BaCo<sub>2</sub>Sn<sub>2</sub> [I4/mmm]
functional: PBEsol
D<sub>calc</sub>: 7.433 g/cm3
mean NN distance: 2.705 Å
lattice constant a: 4.429 Å
unit cell dimension c: 11.22 Å
mean distance d<sub>avg</sub> of the 4 nearest atoms from the Sn site: 2.496 Å

Heusler MnCo<sub>2</sub>Ge, (001) biaxial strain, ε = +3%
functional: r2SCAN
mean biaxial stress (tension positive): 8.074 GPa

L21 CrCo<sub>2</sub>Ge, (110) biaxial strain, ε = -1.5%
functional: PBEsol
total magnetic moment per atom: 1.0 μB/atom

Mn<sub>3</sub>Ni<sub>7</sub> [C2/m]
functional: MEAM (force field)
remark: not the ground state
V/N: 11 Å3/atom

KCaPO<sub>4</sub> [P2<sub>1</sub>/c]
functional: PBEsol
remark: without LO-TO splitting
highest optical phonon frequency at Γ: 1102 cm-1

C<sub>12</sub>H<sub>4</sub>F<sub>4</sub>Cl<sub>2</sub>O<sub>2</sub> [P-1], pressure: 2 GPa
functional: LDA
calculated energy gap: 0.8 eV

chalcopyrite silver gallium sulfide [I-42d], (110) biaxial strain, ε = +0.8%
functional: SCAN+rVV10
calculated energy gap: 1.4 eV
measured: unstrained AgGaS2 (chalcopyrite, I-42d): band gap 2.7 eV (298 K)

Ti<sub>3</sub>TaCd<sub>2</sub>C<sub>2</sub> [P3m1]
functional: LDA
average DOS within approximately ±0.2 eV of the Fermi level: 0.652 states/eV per atom

WMo<sub>6</sub> [I4/mmm]
functional: r2SCAN
lattice constant a: 3.157 Å
unit cell dimension c: 22.10 Å
D<sub>calc</sub>: 11.45 g/cm3
mean NN distance: 2.734 Å

Hf2ZrSnS8 [P1], Cm order
functional: rev-vdW-DF2
configurational energy (C2/m ordering taken as zero): 2.473 meV per atom

Au<sub>2</sub>CoSn [P4/mmm]
functional: PBEsol
incompressibility: 127 GPa

MnPd<sub>4</sub>Ni [P-1]
functional: HSE12s
total magnetic moment per atom: 0.2 μB/atom

FePd<sub>8</sub>Cu<sub>2</sub> [C2/m], (001)-plane biaxial strain: +2%, cell clamped out of plane
functional: HSE06
average DOS within approximately ±0.4 eV of the Fermi level: 0.401 states/eV per atom
spin polarisation of the electronic states near the Fermi level: -48.39 %
maximum local spin moment: 3.892 μ_B

CdAl<sub>4</sub>P<sub>4</sub>S [R3m]
functional: PET-OMat-S (machine-learned potential)
enthalpy of formation: -0.6 eV per atom

Li2PbSnS2Se2 [C2]
functional: PET-OMat-S (machine-learned potential)
V/N: 25 Å3/atom

sphalerite (zinc sulfide)
functional: PET-OMat-S+D3(BJ) (machine-learned potential)
energy relative to the P3m1 phase: -0.08 meV per atom